Simulation summary

At the r2SCAN meta-GGA level, W6Mn23 [P1] (remark: the magnetic order is undecided) shows a site magnetic moment (max.) of 3.73 Bohr magnetons, a saturation magnetic polarisation J$_{s}$ of 0.24 T and an absolute spin polarisation at the Fermi level of 2 %.
According to r2SCAN+rVV10, monoclinic RuMn$_{3}$TiP$_{4}$ [C2/m, monoclinic] has a site magnetic moment (max.) of 3.26 Bohr magnetons, a saturation magnetic polarisation J$_{s}$ of 0.00 T, an absolute spin polarisation at the Fermi level of 0.00 % and an energy by which FM order is favored over the best competing order of -98 meV per magnetic atom.
At the r2SCAN meta-GGA level, Sr2CaAlWN5 [P-1] shows a mean atomic volume of 16.1 Å³/atom.
At the r2SCAN meta-GGA level, the (111) surface of MgZrCu4 [F-43m] shows a γ$_{surf}$ of 1.68 J/m2.
At the r2SCAN meta-GGA level, Cu2ZrO5 [C2/m] shows a density of 4.98 g/cm3, a formation energy with respect to competing phases of 176 meV atom⁻¹, an atomization energy per atom of 5.08 eV per atom and a DOS(E$_{F}$) of 0.06 per eV per atom.
According to r2SCAN meta-GGA, trigonal Mg$_{2}$SiO$_{4}$ [P$\bar{3}$m1, trigonal] has a computed smallest valence-to-conduction band separation at the same k-point of 5.62 eV. Measurements on Mg2SiO4 (forsterite, Pnma) find a band gap of 8.8 eV (298 K, approximate value).
At the r2SCAN meta-GGA level, orthorhombic Co$_{2}$ReWB$_{2}$ [Pmn2$_{1}$, orthorhombic] shows a K$_{0}$ of 365 GPa.
According to r2SCAN+U, Y4Cu3WO12 [P21212] has a ΔH$_{f}$ of -2.69 eV per atom.
At the r2SCAN meta-GGA level, LaNiB [Pbca] shows a computed band-gap energy of 0.00 eV.
According to r2SCAN+rVV10, NdPd3H4 [Imm2, No. 44] has a mean atomic volume of 10.9 Å³/atom.
At the r2SCAN meta-GGA level, monoclinic TiZr$_{2}$O$_{6}$ [C2/c, monoclinic] shows a net magnetization of 0.00 μB/atom.
At the r2SCAN+rVV10 level, monoclinic GaSiAsO$_{5}$ [P2$_{1}$/c, monoclinic] shows a mean atomic volume of 13.8 Å³/atom.